CoMnO4 (Pmc21) by r2SCAN+U+rVV10 => bulk modulus 78 GPa
A15 Nb3Si (Pm-3n), interstitial Be by r2SCAN => volume that one added Be atom takes up 12.9 Å³, change of the cell's net moment with one Be atom added 0.00 μB